Simulation summary

bilayer of BiTeBr (Te-Bi-Br from the bottom) on BiTeBr (Br-Bi-Te from the bottom) in AcB CbA stacking, stacking listed bottom to top, anions in uppercase / optB86b-vdW (remark: not checked against measurements; sensitive to the choice of valence shells) / interlayer distance between facing atomic planes 3.242 angstrom
AbbA BccB bilayer of GaSe-type In2SSe with an S/S interface, atomic planes Se-In-In-S-S-In-In-Se from the bottom, stacking listed bottom to top, anions in uppercase / DFT (LDA) (remark: not checked against measurements) / interlayer distance between facing atomic planes 2.748 angstrom / potential step (top vacuum minus bottom vacuum) 28.4 mV / rigid-layer shear (C) mode frequency 16.8 cm⁻¹ / out-of-plane rigid-layer mode frequency 26.5 cm⁻¹ / avg. ESP at upper-layer atoms minus avg. ESP at lower-layer atoms 26.1 mV
bilayer of HfSSe (S-Hf-Se from the bottom) in AbC AbC stacking, stacking listed bottom to top, anions in uppercase / rev-vdW-DF2 (remark: not checked against measurements; sensitive to the choice of valence shells) / interlayer distance between facing atomic planes 2.989 angstrom
bilayer GaS (parallel, AbbA BccB stacking), biaxially strained by -2%, stacking written from the bottom layer up, anion sites capitalized / optB86b-vdW (remark: not checked against measurements) / interlayer distance between facing atomic planes 3.156 angstrom / potential step (top vacuum minus bottom vacuum) -17.1 mV / rigid-layer shear (C) mode frequency 15.5 cm⁻¹ / out-of-plane rigid-layer mode frequency 29.9 cm⁻¹ / avg. ESP at upper-layer atoms minus avg. ESP at lower-layer atoms -16.9 mV
AbC AbC-stacked parallel bilayer of PbCl2 with the CdI2 layer structure, stacking listed bottom to top, anions in uppercase / r2SCAN+rVV10 / interlayer distance between facing atomic planes 2.747 angstrom / rigid-layer shear (C) mode frequency 15.8 cm⁻¹ / out-of-plane rigid-layer mode frequency 24.8 cm⁻¹